Ca2SrFeO6 [I4/m] was studied in PET-OMat-S (machine-learned potential), where its average volume per atom equals 13.4 A^3/atom.
Within r²SCAN+D3(BJ), NbS2 (niobium disulfide) [No. 63] is found to have an average volume per atom of 19.2 A^3/atom.
InGaAl2B2Sb6 [No. 5] was studied in DFT-PBEsol, where its average volume per atom equals 25.8 A^3/atom.
RbLi2AcBi2 [No. 164] was studied in DFT (r2SCAN), where its average volume per atom equals 33.7 A^3/atom.